clean W(110) surface, C atom (bonded to 3 H and C) of intact adsorbed EtSH, at a coverage of 0.88/nm²
functional: PBEsol ΔSCF on r2SCAN+rVV10 geometries
remark: not checked against measurements; at best metastable, as a reacted form is lower; a charge-transfer final state, so the main line may lie higher
core-level C 1s binding-energy shift (relative to C bonded to 3 H and C in gaseous EtSH, after adding the adsorbate-free surface's work function): -0.76 eV

clean Mo(110) surface, C atom (in CH3; bonded to 3 H, and to 3 Mo of the surface) of the adsorbed product of the step GaMe3 → GaMe2* + Me*, at a coverage of 0.89/nm²
functional: RPBE ΔSCF on r2SCAN+rVV10 geometries
remark: not checked against measurements; the product may have lower forms
core-level C 1s binding-energy shift (relative to C bonded to 3 H and Ga in gaseous GaMe3, after adding the adsorbate-free surface's work function): -0.85 eV

amorphous SiO2 with 4.1 Si-CH3 per nm², C atom (in a molecule with no bond to the surface; bonded to 2 H, C and P) of intact adsorbed BuPO3H2, coverage 0.69 per nm²
functional: r2SCAN ΔSCF on r2SCAN+rVV10 geometries
remark: not checked against measurements; one small patch, and a learned potential made the glass
core-level C 1s binding-energy shift (relative to C bonded to 2 H, C and P in gaseous BuPO3H2): -1.08 eV
initial-state part of the C 1s shift (relative to C bonded to 2 H, C and P in gaseous BuPO3H2): -0.37 eV
final-state (screening) part of the C 1s shift (relative to C bonded to 2 H, C and P in gaseous BuPO3H2): -0.71 eV

Si(100)-(2×1) with every dimer capped by one OH and one H, the OH groups aligned on one side of the row, C atom (bonded to 2 H, C and Al; one of 3 alike) of intact adsorbed AlEt3, at a coverage of 0.85/nm²
functional: HSE06 ΔSCF on r2SCAN+rVV10 geometries
remark: not checked against measurements
core-level C 1s binding-energy shift (relative to C bonded to 2 H, C and Al in gaseous AlEt3): -2.25 eV